Within r2SCAN+SOC, GaMg2Ge (R3m) is found to have a density of states within about 0.2 eV of the Fermi level of 0.359 states/eV per atom and a mean Fermi velocity of 8.340 10⁵ m/s.